Calculated properties

With DFT (PBEsol), we obtain for SrCaO2 (space group P4/mmm, tetragonal) a static dielectric constant of 30.3. With DFT (PBEsol), we obtain for LiGeAs (space group R3m) a volume of 19.8 Å³/atom. Calculations on SrGaAlTe4 (space group P4/nbm, tetragonal) with DFT (PBEsol) yield an electron effective mass of 0.23 m_e. Calculations on Al2SiS (space group I-42d, tetragonal) (+1% uniaxial strain along [100]) with hybrid DFT (HSE06) yield a calculated band gap of 1.78 eV. Calculations on Ca2Mg3CdSb4 (space group Cm, monoclinic) with DFT-LDA yield a volume of 26.6 Å³/atom. With MACE-MPA-0 (machine-learned potential), we obtain for BAl3N2As2 (space group Cm, monoclinic) a volume of 14.4 Å³/atom. With DFT (r2SCAN), we obtain for TiNb5N6 (space group R32, rhombohedral) a resistivity at 300 K of 30.6 μΩ cm. Calculations on Ag2InAlSe4 (space group I-4, tetragonal) with hybrid DFT (HSE06) (remark: without LO-TO splitting) yield a highest zone-center phonon of 348 cm-1. Calculations on Na2AsPS4 (space group P1, triclinic) with r2SCAN+D3(BJ) (remark: doubtful: it includes the strain energy of another functional's geometry) yield a formation energy of -0.79 eV/atom. With r2SCAN+D3(BJ), we obtain for InGaSSe (space group P3m1) (-0.75% biaxial strain in the (0001) plane) a volume of 25.1 Å³/atom. Calculations on zinc-blende beryllium sulfide with HSE12s yield a calculated smallest direct gap of 6.902 eV. With DFT (r2SCAN), we obtain for HfZr2Ru3 (space group P4/mmm, tetragonal) a lattice constant a of 3.247 Å, a lattice constant c of 9.758 Å, a density of 10.72 g/cm³, a mean distance to the nearest neighbour of 2.810 Å and a mean distance from Ru to its 8 nearest neighbours of 2.814 Å. Calculations on NdHI2 (space group P63/mmc, hexagonal) (+2.25% shear strain between [11-20] and [0001]) with HSE06+D3(BJ) yield a magnetic moment of 0.75 μB/atom. Calculations on MgCd5Se4Te2 (space group P31m, trigonal) (on the lattice of MgZn5Se4Te2) with hybrid DFT (HSE06) yield a calculated smallest direct gap of 1.997 eV. With PET-OMat-S (machine-learned potential), we obtain for Co3Ag2Ni (space group C2/m, monoclinic) a lowest optical phonon at the zone centre (negative if imaginary) of 87.50 cm⁻¹. Calculations on Pb3HgSn2S6 (space group C2/m, monoclinic) with DFT (PBEsol) yield a density of 7.043 g/cm³, a mean distance to the nearest neighbour of 2.691 Å, a lattice constant a of 17.77 Å, a lattice constant b of 4.160 Å, a lattice constant c of 8.301 Å and a β of the conventional cell of 105.9 °. With DFT (PBEsol), we obtain for InGa2BAs4 (space group R3m, rhombohedral) (-0.8% biaxial strain in the (0001) plane) a lowest optical phonon at the zone centre (negative if imaginary) of 38.69 cm⁻¹. With hybrid DFT (HSE06), we obtain for Ta2NbAsN2 (space group Amm2, orthorhombic) an elastic Debye temperature of 550.7 K. Calculations on LaWO4 (space group Cmmm, orthorhombic) with PET-OMat-S (machine-learned potential) (remark: without LO-TO splitting) yield a highest zone-center phonon of 765 cm-1. With DFT (r2SCAN), we obtain for YWN3 (space group R3c, rhombohedral) (-3% uniaxial strain along [11-20], other dimensions held) a mean distance to the nearest neighbour of 1.957 Å, a shortest distance from W to its first shell of neighbours of 1.859 Å and a longest distance from W to its first shell of neighbours of 1.876 Å. Calculations on Na2NiZnO4 (space group P2/m) with PET-MAD-S 1.6 (machine-learned potential) (remark: without LO-TO splitting) yield a highest zone-center phonon of 568 cm-1. With PET-OMAD-S (machine-learned potential), we obtain for Mg3CdS4 (space group P-43m, cubic) (-0.75% uniaxial strain along [001]) an energy relative to the unstrained cell of 0.103 meV/atom and a uniaxial stress, positive in tension of -0.193 GPa. With B3PW91, we obtain for Ba2GeSiN4 (space group I-4, tetragonal) a calculated smallest direct gap of 4.175 eV. With PET-OMAD-S+D3(BJ) (machine-learned potential), we obtain for cuprite (cuprous oxide) (+1% biaxial strain in the (110) plane) an energy relative to the unstrained cell of 0.206 meV/atom and a mean in-plane stress, positive in tension of -0.168 GPa. Calculations on RbHg4P2Bi (space group R-3m, rhombohedral) with optB86b-vdW (remark: doubtful: it includes the strain energy of another functional's geometry) yield a formation energy of 0.00 eV/atom. With HISS, we obtain for Pb2Cd2S3Te (space group Pm, monoclinic) a volume of 30.1 Å³/atom. Calculations on Zr3Ir6Fe2Co (space group C2/m) with PBEsol+SOC yield a calculated band gap of 0.00 eV. Calculations on Al5P3Sb2 (space group R3m, rhombohedral) with DFT (PBEsol) yield a calculated smallest direct gap of 0.538 eV. Calculations on 3R-MoSSe (-1.5% biaxial strain in the (0001) plane) with PBEsol on HSE06 bands with spin–orbit coupling yield an electron mobility at 300 K (normal to the strained plane) of 206.6 cm²/(V s), a hole mobility at 300 K (mean over directions) of 163.6 cm²/(V s), a hole mobility at 300 K (in the strained plane, on average) of 191.3 cm²/(V s) and a hole mobility at 300 K (normal to the strained plane) of 108.2 cm²/(V s). With DFT (r2SCAN), we obtain for ScCu2Ga (space group P4/mmm) a density of states within about 0.2 eV of the Fermi level of 0.385 states/eV per atom, a mean Fermi velocity of 5.824 10⁵ m/s, a Drude plasma energy (mean over directions) of 5.253 eV, a Drude plasma energy (in the basal plane) of 5.584 eV, a Drude plasma energy (along c) of 4.519 eV and a resistivity times mean free path, ρλ (mean over directions) of 12.84 10⁻¹⁶ Ω m². Calculations on GaAlN2 (space group P3m1, trigonal) (on the lattice of InAlN2) with DFT-LDA yield an electron effective mass of 0.18 m_e. With DFT (PBEsol), we obtain for V2GaC (space group R-3m, rhombohedral) a Drude plasma energy (along c) of 4.178 eV, a resistivity times mean free path, ρλ (mean over directions) of 11.83 10⁻¹⁶ Ω m², a resistivity times mean free path, ρλ (in the basal plane) of 12.11 10⁻¹⁶ Ω m², a resistivity times mean free path, ρλ (along c) of 11.31 10⁻¹⁶ Ω m², an energy relative to the R3m structure of 60.05 meV/atom and a Poisson's ratio (Hill average) of 0.271.